First-principles data

cubic NaCaP (F-43m) was studied in DFT (LDA), where its Voigt-Reuss-Hill Poisson ratio ν_VRH equals 0.252, its longitudinal sound velocity vl (polycrystalline) equals 5.994 km s⁻¹, its transverse sound velocity vt of the polycrystalline aggregate equals 3.451 km s⁻¹ and its Debye temperature from elastic wave velocities equals 393.6 K.

Within DFT-PBEsol, orthorhombic Sr2AuZn (Amm2) is found to have a Voigt-Reuss-Hill Poisson ratio ν_VRH of 0.311, a longitudinal sound velocity vl (polycrystalline) of 2.937 km s⁻¹, a transverse sound velocity vt of the polycrystalline aggregate of 1.537 km s⁻¹ and a Debye temperature from elastic wave velocities of 166.3 K.

cubic Ba2ScAsS6 (Fm-3m) was studied in SevenNet-0 (machine-learned potential), where its Voigt-Reuss-Hill Poisson ratio ν_VRH equals 0.334, its longitudinal sound velocity vl (polycrystalline) equals 4.710 km s⁻¹, its transverse sound velocity vt of the polycrystalline aggregate equals 2.351 km s⁻¹ and its Debye temperature from elastic wave velocities equals 271.5 K.

cubic Ba2RhVO6 (Fm-3m) was studied in DFT-PBEsol, where its Voigt-Reuss-Hill Poisson ratio ν_VRH equals 0.285, its longitudinal sound velocity vl (polycrystalline) equals 6.553 km s⁻¹, its transverse sound velocity vt of the polycrystalline aggregate equals 3.593 km s⁻¹ and its Debye temperature from elastic wave velocities equals 519.0 K.

Within DFT-PBEsol, CsNa2Bi (Fm-3m) (remark: doubtful: two programs disagree under PBEsol) is found to have a Voigt-Reuss-Hill Poisson ratio ν_VRH of 0.284, a transverse sound velocity vt of the polycrystalline aggregate of 1.323 km s⁻¹ and a Debye temperature from elastic wave velocities of 136.2 K.

Within DFT-PBEsol, ScHfCu2 (I4/mmm) is found to have a Voigt-Reuss-Hill Poisson ratio ν_VRH of 0.352, a longitudinal sound velocity vl (polycrystalline) of 4.410 km s⁻¹, a transverse sound velocity vt of the polycrystalline aggregate of 2.109 km s⁻¹ and a Debye temperature from elastic wave velocities of 277.9 K.

Within DFT-PBEsol, Sc3SiC (Pm-3m) is found to have a Voigt-Reuss-Hill Poisson ratio ν_VRH of 0.183, a longitudinal sound velocity vl (polycrystalline) of 8.330 km s⁻¹, a transverse sound velocity vt of the polycrystalline aggregate of 5.190 km s⁻¹ and a Debye temperature from elastic wave velocities of 664.6 K.

orthorhombic TaMoAsP (Imm2) was studied in DFT-PBEsol, where its Voigt-Reuss-Hill Poisson ratio ν_VRH equals 0.269, its longitudinal sound velocity vl (polycrystalline) equals 5.991 km s⁻¹, its transverse sound velocity vt of the polycrystalline aggregate equals 3.367 km s⁻¹ and its Debye temperature from elastic wave velocities equals 446.6 K.

cubic Zr6CuGa (Pm-3) was studied in DFT-PBEsol, where its Voigt-Reuss-Hill Poisson ratio ν_VRH equals 0.284, its longitudinal sound velocity vl (polycrystalline) equals 5.072 km s⁻¹, its transverse sound velocity vt of the polycrystalline aggregate equals 2.784 km s⁻¹ and its Debye temperature from elastic wave velocities equals 342.6 K.

Within DFT-PBEsol, orthorhombic BaMgZn2 (Amm2) is found to have a Voigt-Reuss-Hill Poisson ratio ν_VRH of 0.318, a longitudinal sound velocity vl (polycrystalline) of 3.001 km s⁻¹, a transverse sound velocity vt of the polycrystalline aggregate of 1.551 km s⁻¹ and a Debye temperature from elastic wave velocities of 173.6 K.

Within DFT-r2SCAN, cubic RhAsS (P2_13) is found to have a Voigt-Reuss-Hill Poisson ratio ν_VRH of 0.230, a longitudinal sound velocity vl (polycrystalline) of 6.402 km s⁻¹, a transverse sound velocity vt of the polycrystalline aggregate of 3.791 km s⁻¹ and a Debye temperature from elastic wave velocities of 492.9 K.

Within DFT-PBEsol, orthorhombic LaZrNi2 (Amm2) is found to have a Voigt-Reuss-Hill Poisson ratio ν_VRH of 0.359, a longitudinal sound velocity vl (polycrystalline) of 3.963 km s⁻¹, a transverse sound velocity vt of the polycrystalline aggregate of 1.859 km s⁻¹ and a Debye temperature from elastic wave velocities of 234.9 K.